tetragonal NaMg2AlSe4 [I-42m]; PET-OMat-S (machine-learned potential); lowest optical phonon frequency at Γ (imaginary shown as negative): 63.21 1/cm
monoclinic Ca2MnBiO6 [C2/m]; MACE-MPA-0 (machine-learned potential); lowest optical phonon frequency at Γ (imaginary shown as negative): -59.91 1/cm
Li8Cu [I4/mmm]; AM05; lowest optical phonon frequency at Γ (imaginary shown as negative): 129.1 1/cm
ZnNi3S4 [P-43m]; DFT-PBEsol; lowest optical phonon frequency at Γ (imaginary shown as negative): 104.5 1/cm
tetragonal TiPt6Sn [P4/mmm]; DFT-HSE06; lowest optical phonon frequency at Γ (imaginary shown as negative): 66.75 1/cm
CO2 phase I, at 4 GPa; SevenNet-l3i5+D3(BJ) (machine-learned potential); lowest optical phonon frequency at Γ (imaginary shown as negative): 57.13 1/cm
triclinic CaC2 [P-1]; PET-OMAD-S (machine-learned potential); lowest optical phonon frequency at Γ (imaginary shown as negative): 231.8 1/cm
tetragonal Sc2Ge2O7 [P4_32_12]; DFT-r2SCAN; lowest optical phonon frequency at Γ (imaginary shown as negative): 88.77 1/cm; mean electronic dielectric constant ε∞: 3.884; polarization-averaged long-wavelength refractive index: 1.971; refractive index difference ne − no: -0.022; vs observed: Sc2Ge2O7 (C2/m): refractive index 1.847
tetragonal Sc5Ag4Cd [P4/mmm]; DFT-PBEsol; lowest optical phonon frequency at Γ (imaginary shown as negative): 51.21 1/cm
rhombohedral RaNiCl6 [R-3m]; BEEF-vdW; lowest optical phonon frequency at Γ (imaginary shown as negative): -36.79 1/cm
hexagonal MnCrP2 [P6_3/mmc]; DFT-HSE06 (remark: doubtful); lowest optical phonon frequency at Γ (imaginary shown as negative): -80.97 1/cm
ZrScFe7 [Cm]; MACE-MPA-0 (machine-learned potential); lowest optical phonon frequency at Γ (imaginary shown as negative): 107.5 1/cm
InSc4N5 [I4/m]; DFT-PBEsol; lowest optical phonon frequency at Γ (imaginary shown as negative): 166.0 1/cm; mean electronic dielectric constant ε∞: 10.07; polarization-averaged long-wavelength refractive index: 3.174
cubic NbB12 [Fm-3m]; DFT-PBEsol; lowest optical phonon frequency at Γ (imaginary shown as negative): 82.83 1/cm
CuNiPt2 [P-1]; PET-OMat-S (machine-learned potential); lowest optical phonon frequency at Γ (imaginary shown as negative): 73.99 1/cm
trigonal Zr3Se2Te4 [P-3m1]; rVV10; lowest optical phonon frequency at Γ (imaginary shown as negative): 21.18 1/cm
tetragonal ZrMo7 [P4/mmm]; PET-MAD-S 1.6 (machine-learned potential); lowest optical phonon frequency at Γ (imaginary shown as negative): 124.3 1/cm
rhombohedral CoAgSn6 [R-3]; SevenNet-0 (machine-learned potential); lowest optical phonon frequency at Γ (imaginary shown as negative): 35.95 1/cm
HfIrNi [Cmcm]; DFT-PBEsol; lowest optical phonon frequency at Γ (imaginary shown as negative): 81.48 1/cm
tetragonal BaSrZrS4 [I4mm]; SevenNet-l3i5 (machine-learned potential); lowest optical phonon frequency at Γ (imaginary shown as negative): -47.69 1/cm
trigonal Ti5Mo4 [P-3m1]; PET-OMat-S (machine-learned potential); lowest optical phonon frequency at Γ (imaginary shown as negative): 90.78 1/cm
Mn2Fe3Pd2 [I4mm]; PET-OMat-S (machine-learned potential); lowest optical phonon frequency at Γ (imaginary shown as negative): 83.15 1/cm
tetragonal Mg2ZrAu [I4/mmm]; PET-OMat-S (machine-learned potential); lowest optical phonon frequency at Γ (imaginary shown as negative): 52.37 1/cm
hexagonal Mo2WN [P6_3/mmc]; PET-OMat-S (machine-learned potential); lowest optical phonon frequency at Γ (imaginary shown as negative): -63.83 1/cm